Simulation summary

Cu₂TiCo [Pmmm]
functional: PBEsol
electronic density of states near the Fermi level (within about 0.2 eV): 0.610 states/eV per atom
⟨vF⟩: 3.250 10⁵ m/s
spin polarization near EF: -19.51 %
maximum local spin moment: 0.453 μB
arithmetic mean of the Voigt and Reuss shear moduli: 55.69 GPa
Young's modulus (Voigt–Reuss–Hill average): 151.5 GPa